First-principles data

| compound | space group | system | theory | volume [A^3/atom] |
|---|---|---|---|---|
| trigonal Al$_{3}$Ga$_{2}$InSb$_{6}$ | #156 | (11-20) in-plane biaxial strain of -1% | PET-MAD-S 1.6+D3(BJ) (machine-learned potential) | 29.3 |